Computed values

| formula | space group | system | theory | remark | result |
|---|---|---|---|---|---|
| Au$_{2}$HfSr | P4/mmm, No. 123 | - | optB86b-vdW | doubtful | mean carrier speed at the Fermi energy 3.690 10⁵ m/s |
| NbAl | Fd-3m | - | DFT (PBEsol) | doubtful | mean carrier speed at the Fermi energy 3.963 10⁵ m/s |
| TaIrGe | P-6m2 | - | HISS+SOC | doubtful | mean carrier speed at the Fermi energy 5.787 10⁵ m/s |
| Ni2CuGa | P4/mmm | - | WC | doubtful | mean carrier speed at the Fermi energy 3.838 10⁵ m/s |
| GaLaNiPt | R3m, No. 160 | - | hybrid DFT (HSE06) | doubtful | mean carrier speed at the Fermi energy 5.719 10⁵ m/s |
| Hf$_{2}$InNb | P4/mmm, No. 123 | - | DFT (PBEsol) | doubtful | mean carrier speed at the Fermi energy 3.782 10⁵ m/s; ω$_{p}$ ∥ c 3.102 eV; ρλ along the c-axis 21.15 10⁻¹⁶ Ω m² |
| AgAlAu$_{2}$ | P4/mmm, No. 123 | - | optB88-vdW | doubtful | mean carrier speed at the Fermi energy 9.983 10⁵ m/s |
| TiRhPtAl | I-4m2 | on the lattice of TiCoPtAl | SCAN | - | mean carrier speed at the Fermi energy 3.808 10⁵ m/s |
| In2NAs | P3m1 | +3% biaxial strain in the (10-10) plane | DFT (r2SCAN) | doubtful | mean carrier speed at the Fermi energy 3.960 10⁵ m/s |
| C$_{2}$CoLu | Amm2, No. 38 | +2.25% shear strain between [001] and [010] | DFT (LDA) | doubtful | mean carrier speed at the Fermi energy 2.516 10⁵ m/s |
| AlGaInSc | Pmmm, No. 47 | - | hybrid DFT (HSE06) | doubtful | mean carrier speed at the Fermi energy 6.234 10⁵ m/s |
| Au$_{3}$Pt | C2/m, No. 12 | +2.4% biaxial strain in the (001) plane, other dimensions held | HISS+SOC | - | mean carrier speed at the Fermi energy 9.359 10⁵ m/s; elastic strain energy 20.78 meV atom⁻¹; mean biaxial stress (tension positive) 7.797 GPa |
| PtZn$_{2}$ | I4/mmm, No. 139 | on the lattice of PtAu2 | AM05 | doubtful | mean carrier speed at the Fermi energy 8.224 10⁵ m/s |
| dhcp palladium | - | - | optB88-vdW | - | mean carrier speed at the Fermi energy 2.224 10⁵ m/s; energy relative to the face-centred cubic (fcc) structure 13.44 meV atom⁻¹ |
| BeZn$_{2}$ | I4/mmm, No. 139 | - | LAK | doubtful | mean carrier speed at the Fermi energy 11.39 10⁵ m/s |
| AlZn | R$\bar{3}$m, No. 166 | - | r²SCAN+D3(BJ)-ATM | doubtful | mean carrier speed at the Fermi energy 11.92 10⁵ m/s |
| L10 PtV | - | - | DFT (PBEsol) | - | mean carrier speed at the Fermi energy 4.626 10⁵ m/s; shear modulus (VRH average) 157.6 GPa; Hill Young's modulus E$_{H}$ 396.2 GPa; total energy with respect to the Pmma structure -4.28 meV atom⁻¹; Voigt-Reuss-Hill Poisson ratio ν$_{VRH}$ 0.257; polycrystalline longitudinal sound velocity 5.695 km/s |
| PdCu2Ag | P4/mmm | on the lattice of PdCu2In | DFT (PBEsol) | - | mean carrier speed at the Fermi energy 7.197 10⁵ m/s |
| AgAu$_{2}$Ga | I4/mmm, No. 139 | on the lattice of Pt2AgGa | hybrid DFT (HSE06) | doubtful | mean carrier speed at the Fermi energy 15.22 10⁵ m/s |
| Ba$_{2}$CuZn | P4/mmm, No. 123 | - | DFT (r2SCAN) | doubtful | mean carrier speed at the Fermi energy 3.674 10⁵ m/s |
| GaPdSr | P$\bar{6}$m2, No. 187 | - | hybrid DFT (HSE06) | doubtful | mean carrier speed at the Fermi energy 5.837 10⁵ m/s |
| MoSi | P4/nmm, No. 129 | - | r²SCAN-L | doubtful | mean carrier speed at the Fermi energy 4.090 10⁵ m/s |
| LaNiTi$_{2}$ | P4/mmm, No. 123 | - | HISS+SOC | doubtful | mean carrier speed at the Fermi energy 2.701 10⁵ m/s |
| Sn2GeSi | Cm | - | DFT (PBEsol) | doubtful | mean carrier speed at the Fermi energy 8.420 10⁵ m/s |